Simulation summary

Crystal	Space group	Theory	Result
hexagonal CuNiP2Sr2	P-6m2	DFT-LDA	density of states within about 0.2 eV of the Fermi level 0.398 states/eV per atom
cubic AlY3	Pm-3m	LDA (VWN)	density of states within about 0.2 eV of the Fermi level 1.243 states/eV per atom; mean Fermi velocity 2.909 10⁵ m/s